1. Ag4BiCd4 (I4/mmm, no. 139): r²SCAN volume per atom 20.4 A^3/atom
2. CrN2W (Pmm2, no. 25), (001) in-plane biaxial strain of -0.8%: GGA-PBEsol volume per atom 8.9 A^3/atom
3. AuBi2Ni9 (P4/mmm, no. 123): r²SCAN total magnetic moment per atom 0.13 μB per atom
4. AgMoRu5W (Amm2, no. 38): r²SCAN (remark: doubtful: the average over energy may be far from the value at the Fermi level itself, and can even change the other way) density of electronic states g(E) within roughly 0.2 eV on either side of the Fermi level 0.744 states/eV per atom
5. AlCu10In (P-62m, no. 189), (0001) in-plane biaxial strain of +1%: r²SCAN (0001) out-of-plane strain -0.695 %
6. C2LiO6V (R-3, no. 148): PET-OMat-S (machine-learned potential) bulk elastic modulus 71 GPa
7. TiVO4 (P212121): HSE total magnetic moment per atom 0.17 μB per atom
8. As2CdCuLa (P3m1, no. 156): PET-OMAD-S (machine-learned potential) G_VRH 12.61 GPa, aggregate Young's modulus Y (VRH) 35.16 GPa, stiffness matrix element C11 116.8 GPa, stiffness matrix element C12 42.13 GPa, stiffness matrix element C13 37.41 GPa, stiffness matrix element C33 60.52 GPa
9. CoGe2IrSi2 (R-3m, no. 166): GGA-PBEsol volume per atom 14.9 A^3/atom
10. ScAg2InS4 (P2/m): HSE computed E_g (direct) 2.563 eV, median optical excitation energy 6.243 eV
11. C20H20F6O4PS12 (P-1, no. 2), under 3 GPa: rVV10 density of electronic states g(E) within roughly 0.4 eV on either side of the Fermi level 0.060 states/eV per atom
12. Mg3Pt3Ga2 (Immm): PET-OMat-S (machine-learned potential) G_VRH 45.89 GPa, aggregate Young's modulus Y (VRH) 119.2 GPa, VRH Poisson's ratio 0.299, longitudinal wave velocity of the polycrystalline aggregate 3.944 km s⁻¹, transverse elastic wave velocity in the polycrystal 2.112 km s⁻¹, Debye characteristic temperature from elastic data 278.1 K
13. ZnS (zinc sulfide) (P6_3mc, no. 186), under 5 GPa: HSE relative change in volume ΔV/V_0 -5.594 %
14. SnTa (P6_3/mmc, no. 194): r²SCAN volume per atom 27.3 A^3/atom
15. MgPb3SnTe5 (R3m, no. 160), [11-20] axis strained by -3%, remaining dimensions unchanged: r²SCAN electron effective mass 0.16 mₑ
16. As2Ga6InP5 (R3m, no. 160): MACE-MPA-0 (machine-learned potential) lowest optical phonon frequency at Γ (imaginary shown as negative) 34.38 1/cm
17. Ag2Ca3Sb4Sn2 (P-3m1, no. 164): HSE computed band gap E_g 0.00 eV
18. Ba2Bi4CaCu4Sr (C2/m, no. 12): GGA-PBEsol volume per atom 27.3 A^3/atom
19. C2SiZr (P3m1, no. 156), (0001) in-plane biaxial strain of +0.75%: r²SCAN electron effective mass 0.34 mₑ
20. Al4InPSb4 (I-4, no. 82): GGA-PBEsol m_h* (harmonic average over directions) 0.198 mₑ
21. As4In5P (I4/mmm, no. 139): r²SCAN unit-cell edge length a 3.988 angstrom, c 28.32 angstrom, ρ 6.672 g/cm³, average nearest-neighbor distance ⟨d_NN⟩ 2.797 angstrom
22. Cd2HgMg2S4Se (C2), C2 order with 50% unlike pairs: PET-OMAD-S (machine-learned potential) E − E(Imm2 ordering) 5.722 meV/atom
23. O4Pb2Ti (I4/mmm, no. 139): AM05 computed E_g (direct) 1.301 eV
24. Ta5Al3 (I4/mcm), on the lattice of Ta5Ga3: r²SCAN (remark: doubtful: the average over energy may be far from the value at the Fermi level itself, and can even change the other way) density of electronic states g(E) within roughly 0.4 eV on either side of the Fermi level 0.609 states/eV per atom